First-principles data

SrAg2Y [Fm-3m, #225]; HSE06; K0: 44 GPa
Ba4SiGe3O12 [P1]; MACE-MPA-0 (machine-learned potential); K0: 49 GPa
Pt5Pd3 [R-3m, #166]; EAM (force field); K0: 278 GPa
CuGaSTe [I212121, #24]; r²SCAN; K0: 67 GPa